Computed values

W₆CdSiSe₆ (P6̄) by r2SCAN → N(E) within ~0.4 eV of E_F 0.313 states/eV per atom
In2Ga6Te3Se5 (P3m1), at 0.5 GPa by LDA (remark: doubtful: the gap is so narrow that the bands may be inverted) → electron effective mass m* 0.07 m₀